{"formula": "AsP3", "sg": "Cm", "xc": "PBE+D3(BJ)", "mean interatomic distance between phosphorus and its 3 nearest neighbouring atoms [Å]": 2.286, "mean interatomic distance between arsenic and its 3 nearest neighbouring atoms [Å]": 2.369}